Calculations on MnNb2TeS3 (Pc) with r2SCAN+rVV10 yield a ρ_calc of 5.65 g/cc, an E_compound − E_competing phases of 59 meV atom⁻¹ and an atomisation energy per atom of 5.18 eV per atom.
With r²SCAN, we obtain for Al₂CdSeS₃ (Pc, no. 7) a ρ_calc of 3.41 g/cc, an E_compound − E_competing phases of 4 meV atom⁻¹ and an atomisation energy per atom of 3.92 eV per atom.
Calculations on IrW₂B₂ (Fddd, no. 70) with r²SCAN yield a ΔHf of 0.57 eV per atom.
Calculations on ordered Zr₀.₅Ti₁.₅Mo (Cmmm, no. 65) with r²SCAN yield a net magnetization of 0.32 μB per atom.
With r2SCAN+rVV10, we obtain for hexagonal ZnIn2S4 (P-3m1) a ΔHf of -0.76 eV per atom.
With GGA-PBE, we obtain for BeB6 (Fm-3m) a ρ_calc of 2.33 g/cc, an E_compound − E_competing phases of 232 meV atom⁻¹, an atomisation energy per atom of 5.70 eV per atom and a Fermi-level density of states of 0.17 per eV per atom. In the lab, BeB6 (phase not stated) shows a density of 2.33 g/cm³ (theoretical density).
Calculations on KTiS2 (R-3m) with r²SCAN yield a ρ_calc of 2.99 g/cc, an atomisation energy per atom of 4.45 eV per atom and a Fermi-level density of states of 0.29 per eV per atom.
With r²SCAN, we obtain for Cu₂PtPd (Fm-3m, no. 225) an occupied Cu d-band center of -2.11 eV.
Calculations on Al2B2P2O11 (C2) with r²SCAN yield a ρ_calc of 1.78 g/cc, an E_compound − E_competing phases of 46 meV atom⁻¹ and an atomisation energy per atom of 6.11 eV per atom.
Calculations on MoNi3 (Pmmn) with GGA-PBE yield a bulk modulus B of 231 GPa.
With r²SCAN, we obtain for Sc2TiRh4Be (P4/mmm) (no spin) a ΔHf of -0.85 eV per atom.
With r²SCAN, we obtain for BeSiO₃ (Ibca, no. 73) a ρ_calc of 2.64 g/cc, an E_compound − E_competing phases of 45 meV atom⁻¹ and an atomisation energy per atom of 6.37 eV per atom.
Calculations on CaCs₂Br₄ (Pbam, no. 55) with r2SCAN+rVV10 yield an atomic volume of 39.7 A^3/atom.
Calculations on V₃O₃F₂ (C2/c, no. 15) with r2SCAN+U yield a ΔHf of -2.65 eV per atom.
With r2SCAN+rVV10, we obtain for K₂Rb₂CsBr₅ (C2/m, no. 12) an atomic volume of 43.8 A^3/atom.
Calculations on RuCs₂H₅ (Cm, no. 8) with r²SCAN yield a ΔHf of -0.24 eV per atom.